Calculations on bilayer α-In2Se3 with AbBcA BaCcB stacking (tetrahedral sides facing away from each other) (ε_biaxial = -4%, registry given bottom first, anions in caps) with optB86b-vdW (remark: not checked against measurements; a layer's own planes slip at some shifts, so it may keep its form only by symmetry) yield an Ev vs. top-surface vacuum level of -4.872 eV and a conduction band minimum relative to the top vacuum level of -4.359 eV.
Calculations on a 0°-aligned WS2/WS2 bilayer (bottom layer AbA, top layer BcB) (P⊥ = 2 GPa, sites bottom → top, anions uppercase) with rev-vdW-DF2 with spin-orbit coupling (remark: not checked against measurements) yield an Ev(Γ) vs. top-surface vacuum level of -5.451 eV, a wavefunction weight on layer 1 from the bottom at the valence band edge Ev of 46 %, a wavefunction weight on layer 2 from the bottom at the valence band edge Ev of 54 %, a conduction band edge Ec at 0.53 of the Γ–K distance from the zone center, relative to the vacuum level on the upper side of -4.319 eV, a layer 1 contribution to the CBM (layers counted from the bottom) of 66 % and a layer 2 contribution to the CBM (layers counted from the bottom) of 34 %.
With r²SCAN+rVV10, we obtain for a stack of MoSe2, MoSe2 and WSe2 (bottom to top) in AbA BcB CaC stacking (stacking written from the bottom layer up, anion sites capitalized, lattice mismatch fully accommodated by strain) (remark: not checked against measurements) an Ev(Γ) vs. top-surface vacuum level of -5.249 eV, a wavefunction weight on layer 1 from the bottom at the valence band edge Ev of 9 %, a wavefunction weight on layer 2 from the bottom at the valence band edge Ev of 50 %, a wavefunction weight on layer 3 from the bottom at the valence band edge Ev of 40 %, a K-valley conduction band edge Ec relative to the vacuum level on the upper side of -4.062 eV and a layer 1 contribution to the CBM (layers counted from the bottom) of 100 %.
With rev-vdW-DF2, we obtain for a 5-layer stack of BN in Ab Bc Cb Ba Ac stacking (sites lettered from the bottom, anions in capitals) (remark: not checked against measurements) an Ev vs. top-surface vacuum level of -5.620 eV and a conduction band minimum relative to the top vacuum level of -1.603 eV.
Calculations on an antiparallel bilayer of CdBr2 on InSe in AbbA BaC stacking (sites lettered from the bottom, anions in capitals, strained to a common lattice) with HSE06 on r²SCAN+rVV10 geometries (remark: not checked against measurements) yield a valence-band maximum (VBM) energy referenced to the upper vacuum level, at a fraction 0.26 of the path from Γ to K of -6.420 eV, a wavefunction weight on layer 1 from the bottom at the valence band edge Ev of 96 %, a wavefunction weight on layer 2 from the bottom at the valence band edge Ev of 4 %, a Γ-valley conduction band edge Ec relative to the vacuum level on the upper side of -4.045 eV, a layer 1 contribution to the CBM (layers counted from the bottom) of 82 % and a layer 2 contribution to the CBM (layers counted from the bottom) of 18 %.
With DFT-LDA, we obtain for an SnS-type monolayer of SnSe (at -2% strain along the zigzag axis with the other axis held, relaxed from a polar start) (remark: not checked against measurements; it has no polar well) an Ev vs. top-surface vacuum level of -4.110 eV and a conduction band minimum relative to the top vacuum level of -3.696 eV.
Calculations on an antiparallel bilayer of CdI2-type PbCl2 on InSe in AbbA BaC stacking (stacking written from the bottom layer up, anion sites capitalized, lattice mismatch fully accommodated by strain) with DFT-LDA (remark: not checked against measurements) yield an Ev vs. top-surface vacuum level of -6.005 eV and a conduction band minimum relative to the top vacuum level of -4.629 eV.
Calculations on a 5-layer-thick WSe2 nanosheet stacked in the order AbA, BaB, AbA, BaB, AbA (anion positions in capital letters, lowest atomic plane first) with rev-vdW-DF2 (remark: not checked against measurements) yield an Ev vs. top-surface vacuum level of -5.094 eV and a conduction band minimum relative to the top vacuum level of -4.066 eV.
Calculations on a stack of MoS2, MoS2 and WS2 (bottom to top) in AbA BcB CaC stacking (stacking written from the bottom layer up, anion sites capitalized, lattice mismatch fully accommodated by strain) with rev-vdW-DF2 (remark: not checked against measurements) yield an Ev vs. top-surface vacuum level of -5.573 eV and a conduction band minimum relative to the top vacuum level of -4.521 eV.
With DFT-LDA, we obtain for a 3-layer stack of GaSe in AbbA BccB AbbA stacking (anion positions in capital letters, lowest atomic plane first) (remark: not checked against measurements) an Ev vs. top-surface vacuum level of -5.405 eV and a conduction band minimum relative to the top vacuum level of -4.089 eV.
Calculations on a 3-layer stack of H-MoTe2 in AbA BcB CaC stacking (anion positions in capital letters, lowest atomic plane first) with DFT-LDA (remark: not checked against measurements) yield an Ev vs. top-surface vacuum level of -5.075 eV and a conduction band minimum relative to the top vacuum level of -4.236 eV.
Calculations on a bilayer of MoSSe (S-Mo-Se from the bottom) in AbA BcB stacking (anion positions in capital letters, lowest atomic plane first) with HSE06 on r²SCAN+rVV10 geometries (remark: not checked against measurements) yield an Ev(Γ) vs. top-surface vacuum level of -4.894 eV, a wavefunction weight on layer 1 from the bottom at the valence band edge Ev of 80 %, a wavefunction weight on layer 2 from the bottom at the valence band edge Ev of 20 %, a K-valley conduction band edge Ec relative to the vacuum level on the upper side of -3.635 eV, a layer 1 contribution to the CBM (layers counted from the bottom) of 0.00 % and a layer 2 contribution to the CBM (layers counted from the bottom) of 100 %.